Task: estimate the r2SCAN result for TiNbNi2Si4 (P2/m) (remark: doubtful: it includes the strain energy of another functional's geometry).
Answer: ΔHf -0.43 eV per atom